Computed values

formula & symmetry & system & method & remark & result \\
\hline
anosovite-type Ta3N5 & - & Be-on-Ta substitution (Be_Ta), 8f position, 6-fold N coordination at mean distance 2.09 Å, μi set to the elemental phases & rev-vdW-DF2 with HSE06 band edges & not checked against measurements & formation energy (EF = Eg/2) 4.49 eV; favored charge state for the Fermi level at the gap center -3 e \\
ferroelectric LiTaO3 & R3c, #161 & Re-on-Ta substitution (Re_Ta), chemical potentials referenced to the elemental phases & r²SCAN with HSE06 band edges & not checked against measurements & formation energy (EF = Eg/2) 4.98 eV; favored charge state for the Fermi level at the gap center 2 e \\
HfZrO4 & P21 & Br on O's site, an ordered alloy, on the 2a site with 2 Zr + 1 Hf + 1 O neighbours at a mean 2.21 Å, with the pure elements as reservoirs & rev-vdW-DF2 with HSE06 band edges & not converged with the cell's size; not checked against measurements & formation energy (EF = Eg/2) 5.88 eV; favored charge state for the Fermi level at the gap center 1 e \\
ZrSiO4 & I41/amd & Ru on Zr's site, with the pure elements as reservoirs & r²SCAN with HSE06 band edges & not checked against measurements & formation energy (EF = Eg/2) 10.67 eV; favored charge state for the Fermi level at the gap center -1 e \\
ferroelectric SrBi2Ta2O9 & - & B in an interstitial position (B_i), chemical potentials referenced to the elemental phases & r²SCAN with HSE06 band edges & a lower state may be missing; not checked against measurements & formation energy (EF = Eg/2) -4.19 eV; favored charge state for the Fermi level at the gap center 3 e \\
Ge4SeS3 & P-1, #2 & As in an interstitial position (As_i), ordered alloy, chemical potentials referenced to the elemental phases & HSE06 & a lower state may be missing; not checked against measurements & formation energy (EF = Eg/2) 1.61 eV; favored charge state for the Fermi level at the gap center -1 e; ΔEf(q = +3) with the Fermi energy at the VBM 0.93 eV; ΔEf(q = +1) with the Fermi energy at the VBM 1.68 eV; ΔEf(q = -1) with the Fermi energy at the VBM 2.43 eV \\
Ga3AlP4 & P-43m, #215 & O in an interstitial position (O_i), ordered alloy, chemical potentials referenced to the elemental phases & rev-vdW-DF2 with HSE06 band edges & a lower state may be missing; not checked against measurements & formation energy (EF = Eg/2) -1.76 eV; favored charge state for the Fermi level at the gap center 0.00 e \\
MgZnO2 & Pmc21, #26 & Al in an interstitial position (Al_i), ordered alloy, chemical potentials referenced to the elemental phases & HSE06 & a lower state may be missing; not checked against measurements & formation energy (EF = Eg/2) -1.71 eV; favored charge state for the Fermi level at the gap center 3 e; ΔEf(q = +3) with the Fermi energy at the VBM -7.51 eV; ΔEf(q = +1) with the Fermi energy at the VBM -1.05 eV \\
zinc-blende CdS & F-43m, #216 & Ca-on-Cd substitution (Ca_Cd), chemical potentials referenced to the elemental phases & HSE06 & not checked against measurements & formation energy (EF = Eg/2) -2.39 eV; favored charge state for the Fermi level at the gap center 0.00 e; ΔEf(q = 0) with the Fermi energy at the VBM -2.39 eV \\
tellurobismuthite (Bi2Te3) & - & Ba-on-Bi substitution (Ba_Bi), chemical potentials referenced to the elemental phases & r²SCAN+rVV10 with HSE06 band edges & not checked against measurements & formation energy (EF = Eg/2) -2.75 eV; favored charge state for the Fermi level at the gap center -1 e \\
bixbyite Dy2O3 & - & Si in an interstitial position (Si_i), chemical potentials referenced to the elemental phases & rev-vdW-DF2 with HSE06 band edges & a lower state may be missing; an unsure finite-size correction; the guest's 4f shell is frozen; not checked against measurements & formation energy (EF = Eg/2) 0.75 eV \\
wurtzite InN & P63mc, #186 & Si-on-N substitution (Si_N), chemical potentials referenced to the elemental phases & HSE06 & an unsure finite-size correction; not checked against measurements & formation energy (EF = Eg/2) 0.30 eV; favored charge state for the Fermi level at the gap center 4 e; ΔEf(q = +4) with the Fermi energy at the VBM -1.06 eV; ΔEf(q = +3) with the Fermi energy at the VBM -0.43 eV \\